Simulation summary

RPBE on r2SCAN geometries predicts that an added Be atom in a-TiN (geometry-optimized from the largest cavities, site average) (remark: the same calculation in r2SCAN missed its lab check; a learned potential made the glass; single hops understate the barrier to diffusion) has a migration barrier of the lowest-energy single hop, relative to its starting site of 1.06 eV and a dissolution energy at the saddle point of the lowest-barrier hop, relative to bulk Be of 0.90 eV.

PBE0-D3(BJ) on r2SCAN+rVV10 geometries gives the reaction C=C + HBr → C(Br)-CH of one molecule with one C=C bond in hydrogenated amorphous carbon (a-C:H) with 36% H (modelled as C96H54) (at one 1.32 Å bond picked as typical, with the attacked C bonded to 3 C, and the double bond's other C to 3 C at angles of 116° and 126° to the bond) (remark: the glass is a bond-switching model) a calculated band gap at Γ of the host cell before the molecule is added of 3.52 eV, a calculated supercell band gap at Γ with the unreacted molecule nearby of 3.38 eV, a calculated band gap E$_g$ at Γ for the transition structure of 3.33 eV and a calculated product-state energy gap of the cell at the Gamma point of 3.41 eV.

ωB97M-V/SMD//B3LYP-D4 gives HF$_2$⁻ attack, with NH$_4$⁺, on the Si-Si bond of SiH(OH)-Si in water, at an edge site of a ten-atom Si cluster capped with H that models a Si(100) surface (3 additional explicit water molecules, 1 M preassociated etchant, associative pathway) (remark: this method missed its lab check) a Gibbs energy ΔG of the post-reactive complex relative to the reactants at infinite separation (25 °C) of -60.7 kJ mol⁻¹.

HSE06 on r2SCAN geometries gives Na on Al's site at the threading mixed (a+c) dislocation in aluminum nitride (P6$_3$mc) (Burgers vector b = 1/3⟨11-23⟩, ξ ∥ [0001], glide plane (1$\bar{1}$00), most stable core structure found, defect spacing of 10.0 Å along the dislocation line) (remark: the same calculation in r2SCAN missed its lab check in Si; may not be converged with the cell's size) a segregation energy to the dislocation for charge state -2, sign chosen so that positive means attraction of 2.85 eV and a segregation energy to the dislocation for charge state 0, sign chosen so that positive means attraction of 4.99 eV.

G0W0@ωB97X-D3(BJ)//ωB97X-D3(BJ) predicts that gaseous MoCl4(thf)2 (name: tetrachlorobis(tetrahydrofuran)molybdenum) (remark: not checked against measurements) has a BE of occupied level 25 (levels counted from the highest, degeneracies grouped) of 15.2 eV, a BE of occupied level 26 (levels counted from the highest, degeneracies grouped) of 15.8 eV, a BE of occupied level 27 (levels counted from the highest, degeneracies grouped) of 15.9 eV, a BE of occupied level 28 (levels counted from the highest, degeneracies grouped) of 17.9 eV, a BE of occupied level 29 (levels counted from the highest, degeneracies grouped) of 17.9 eV and a BE of occupied level 30 (levels counted from the highest, degeneracies grouped) of 18.3 eV.

r2SCAN+rVV10 gives the VN/Zn$_{0.67}$Mg$_{0.33}$O/VN stack in short circuit ((0001)-oriented wurtzite film, V-terminated (111) electrodes) (8 cation planes, ordered alloy with zigzag minority-cation chains, rock-salt VN in-plane strained to the film, monodomain, layers counted from the interface that P points away from) (remark: not checked against measurements; an electrode reconstructed; an interface reacted) a polar cation–anion off-centring along the film normal in cation layer 1 of 1.10 Å, a polar cation–anion off-centring along the film normal in cation layer 2 of 0.70 Å, a polar cation–anion off-centring along the film normal in cation layer 3 of 0.66 Å, a polar cation–anion off-centring along the film normal in cation layer 4 of 0.64 Å, a polar cation–anion off-centring along the film normal in cation layer 5 of 0.64 Å and a polar cation–anion off-centring along the film normal in cation layer 6 of 0.64 Å.

HSE06 gives oxygen vacancy in amorphous In–Hf–O (In:Hf = 5:1) (5-site average, local environment of the O site: 3 In) (remark: a learned potential made the glass; not checked against measurements; the RPA puts such levels lower in energy; leaves out sites that trap nothing; some of its traps are shallow in r2SCAN, and may ionise in a larger cell) an E$_{CBM}$ - E(+2/0) of -0.22 eV, an E$_{CBM}$ − ε(+2/0), with any energy-lowering hop made in each charge state of -0.40 eV and a trap depth of ε(+2/0) below the CBM, no hop between the two charge states of -0.12 eV.

r2SCAN gives an O atom (bonded to 1 In and 3 Zn; 2.92 Å from the defect) at an O vacancy holding two H (charge 0; as two H on metals; the missing O was bonded to 2 In, 1 Ga and 1 Zn; nearest metals Zn at 2.1 Å, In at 2.2 Å, Ga at 2.3 Å, In at 2.4 Å and In at 3.3 Å) in amorphous In-Ga-Zn-O (In:Ga:Zn = 1:2:1) (remark: not checked against measurements; a learned potential made the glass; with the core hole its sign may differ) an initial-state O 1s binding energy relative to the average for oxygen in the defect-free film of 0.30 eV and a defect-induced initial-state shift in the O 1s binding energy of the same atom of -0.06 eV.

PBEsol ΔSCF on r2SCAN+rVV10 geometries gives a Cl atom (bonded to B, and to Co of the surface; one of 3 alike) of intact adsorbed BCl3 on clean Co(0001) surface (surface coverage 1.19 nm⁻²) (remark: not checked against measurements; at best metastable, as a reacted form is lower) a BE(Cl 2p3/2) + Φ(adsorbate-free surface) − BE(Cl 2p3/2, Cl bonded to B in BCl$_3$ gas) of -2.60 eV.

HSE06 on r2SCAN+rVV10 geometries predicts that ZrO$_2$:(Sr,Mo) in the polar Pca2₁ phase, on 6.25% and 6.25% of cation sites respectively (stress-free, single Zr$_{28}$Sr$_2$Mo$_2$O$_{64}$ special quasirandom structure, collective polarization reversal through the nonpolar tetragonal intermediate) has a calculated E$_g$ (at the transition state) of 3.43 eV.

HSE06 on r2SCAN geometries gives a Zn atom (neighbours O at 1.94, 2.00 and 2.01 Å; H at 1.74 Å; nearest metal Zn at 2.74 Å; 1.74 Å from the defect) at an O vacancy holding one H (charge +1; as H on metal; the missing O was bonded to 2 In and 1 Zn; nearest metals Zn at 2.0 Å, In at 2.1 Å, In at 2.5 Å, Zn at 2.8 Å and Zn at 3.2 Å) in amorphous In-Zn oxide (In:Zn = 1:5) (remark: such values missed their lab check; a learned potential made the glass) a nuclear quadrupole coupling constant C_Q of ⁶⁷Zn of 11.9 MHz and an electric field gradient asymmetry parameter of 0.76.

HSE06 gives N on O's site near the interface of amorphous HfO2 on amorphous InGaZn4O7 (1.9 Å into the amorphous InGaZn4O7 from interface 2, at a site bonded to 1 Ga + 1 In + 2 Zn, Fermi level at the VBM of amorphous InGaZn4O7, against N2 molecules and O2 molecules) (remark: one site in one model; a nearby site is lower; a lower state of another sort isn't counted; includes a wider rearrangement of the stack; not converged with the cell's size; not checked against measurements) an E$_{form}$(q = +5) of -5.28 eV and an E$_{form}$(q = +4) of -3.13 eV.

r2SCAN+rVV10 gives an F atom (bonded to C, and to Ti of the surface) of intact adsorbed octafluorocyclobutane on clean (001)-oriented C54 TiSi$_2$ surface (surface coverage 0.64 nm⁻²) (remark: the thin slab distorts; the surface is metastable, as it has a lower form; at best metastable, as a reacted form is lower) a F–C bond length of 1.36 Å, an interatomic distance of the F-Ti bond (adsorbate to substrate) of 2.40 Å and a height along the surface normal, measured from the adsorbate-free slab's topmost heavy atom of 2.4 Å.

HISS predicts that interstitial H near the interface of pseudomorphic Al0.5Ga0.5N on GaN(0001) (6.3 Å into the Al0.5Ga0.5N from interface 1, the Ga face, (0001), of GaN against Al0.5Ga0.5N, bonded to 1 Ga + 1 N at charge +1, bonded to 1 Al + 2 Ga at charge -1, Fermi level at the VBM of GaN, against H2 molecules) (remark: one site in one model; the H stays a proton, with its electrons on the stack's own atoms; not checked against measurements) has an E$_{form}$(q = 0) of 2.98 eV.

CCSD(T)//ωB97X-D3(BJ) gives the gas-phase dissociative ionization e⁻ + Mo(NMe2)2 → Mo(NMe2)⁺ + NMe2 + 2 e⁻ (remark: not checked against measurements) a thermodynamic threshold (T = 0 K) of 9.43 eV.

ωB97M-V without VV10//ωB97X-D3(BJ) gives gaseous Mo(CO)5(thf) (name: pentacarbonyl(tetrahydrofuran)molybdenum) (remark: not checked against measurements) an orientationally averaged static electronic polarizability of 26.0 Å^3.

RPBE//r2SCAN+rVV10 gives the ligand transfer F* + Zn(acac)2 → acac* + ZnF(acac), which hands acac to the added Al atom (originally bonded to 5 F) on defective α-AlF$_3$(01$\bar{1}$2) surface with one AlF$_3$ added as an ad-unit (1.92 nm² slab cell) (remark: not checked against measurements; the product has a lower form) a reaction energy from the separated reactants to the separated products of 0.49 eV.

HSE06 (relaxed in HSE06) + transition-state theory with r2SCAN prefactors gives an interstitial O2 molecule in amorphous In-Ga oxide (In:Ga = 1:5) (mean over sites beside voids) (remark: a learned potential made the glass; not checked against measurements; only 4 of 8 sites gave a value; it may sooner change its charge at most sites; a lower hop is often missed; one hop doesn't show how mobile it is) a decimal logarithm of the lowest-barrier O$_2$ hopping rate per second at 100 °C, charge 0 of -15.3, a decimal logarithm of the lowest-barrier O$_2$ hopping rate per second at 250 °C, charge 0 of -7.4 and a decimal logarithm of the lowest-barrier O$_2$ hopping rate per second at 400 °C, charge 0 of -3.0.

PBEsol predicts that the band of the bend of CH bonded to two C and three Mo (mixed with the bend of CH bonded to two C, Mo and Pt; the 2nd highest in wavenumber of 4 such; one mode per cell) at the reacting site after the step Pt(MeCp)Me3 → Pt(MeCp)Me2* + Me* on clean Mo(110) surface (1.1 nm² per periodic cell) (remark: not checked against measurements; other bonds also changed, which the equation doesn't show; the product may have lower forms) has an I$_{IR}$ per cell (E ⊥ surface) of 1.4 km/mol.

ωB97M-V/C-PCM//B3LYP-D4 predicts that aqueous-phase Ge–Si bond scission by HF + H$_3$O⁺ in the SiGe model cluster GeH(SiH$_3$)(OH)-SiH$_3$ (microsolvated by 3 additional H2O, c(preassociated etchant) = 1 mol/L, direct path without an adduct) (remark: this method missed its lab check; the change with temperature is unreliable; ωB97M-V's barriers for Ge and SiGe are far above those from measured etch rates) has a lg(k/s⁻¹) per bond from Eyring theory at 80 °C and c(preassociated etchant) = 1 mol/L of -13.5.

TASK on r2SCAN geometries gives GaP (F-43m) with a substitutional carbon concentration of 1.5×10²¹ cm⁻³ (6.25% of the gallium sublattice) (periodically repeated neutral dopants, lattice constants fixed at the undoped r2SCAN values, no SOC) (remark: not checked against measurements) a shift ΔE of the lowest CBM-derived majority-spin level upon doping of -0.807 eV, a percentage spectral weight in the lowest-lying majority-spin level of the split conduction band bottom of 11 %, a doping-induced shift of the second-lowest sublevel of the split conduction band edge (majority spin) of -0.140 eV, a majority-spin spectral weight of the second-lowest split conduction-band-edge level of 66 %, a doping-induced shift of the third-lowest level into which the conduction band edge splits, majority spin of 0.947 eV and a majority-spin spectral weight of the third-lowest level of the split bottom of the conduction band of 10 %.

rev-vdW-DF2 gives OH on the Al/Rh-terminated (110) surface of RhAl at an initial AlCl coverage of 3.0 nm⁻² (slab cell with a surface area of 1.01 nm²) (remark: the search may have missed a lower arrangement of the layer) an adsorbate net charge from Bader charge analysis of -0.76 e, an adsorption-induced work function change of -0.26 eV and an upper end of the adsorbate's harmonic vibrational spectrum of 3690 1/cm.

ωB97M-V/C-PCM//B3LYP-D4 predicts that Al–N bond cleavage in AlF$_2$(H$_2$O)-NHAl(OH)$_2$(H$_2$O) (a cluster model of AlN) by HF$_2$⁻ in aqueous solution (1 M etchant, 3 more waters treated explicitly, bond from the metal to the incoming group forms first) (remark: this method missed its lab check; includes the metal's uptake of water; the metal may hold too few waters; forms with a further bridge, which can be much lower, were left out) has a Gibbs energy ΔG of the post-reactive complex relative to the reactants at infinite separation (25 °C) of -104.5 kJ mol⁻¹.

HSE06 gives an O vacancy with added H near the interface of Al2SiO5 on GaN(0001) (1.1 Å into the amorphous Al2SiO5 from interface 2, the N face, (000-1), of GaN against Al2SiO5) (remark: one site in one model; the passivant doesn't stay bonded at the defect; includes a wider rearrangement of the stack; its depth differs with its charge; this method missed its lab check) a thermodynamic charge transition level ε(+3/+1) referenced to the GaN valence band maximum of 2.40 eV.